| Crystal | Symmetry | Functional | Result | experimental value |
|---|---|---|---|---|
| NiIrSn | P63/mmc | r2SCAN | volume 15 Å³ per atom | - |
| hexagonal lithia (Li2O) | P-6, hexagonal | r2SCAN | density 2.14 g/cm³; energy above competing phases 124 meV/atom; cohesive energy 3.86 eV/atom | Li2O (Fm-3m): density 2.02 g/cm³, cohesive energy 1168 kJ/mol (atomization energy of the solid, per formula unit) |